DFT results

Crystal & Space group & Theory & Mean distance from the Zr site to its 5 nearest neighbours [Å] \\
\hline
Na2O3Zr & C2/c & r²SCAN & 2.060 \\